First-principles data

Compound, Space group, measured, Method, Calculated band gap [eV]
Cs1 O3 Te1, R3m, -, HSE06 hybrid DFT, 0.8
Bi1 Cd1 I1 Se2, C2/m, -, HSE06 hybrid DFT, 2.0
ferroelectric orthorhombic HfO2, -, "HfO2 (monoclinic, P21/c): band gap 5.8 eV", an optimally tuned hybrid with spin-orbit coupling, 6.7
Ag1 Ba1 F1 Se1, Cmme, -, HSE06 hybrid DFT, 3.0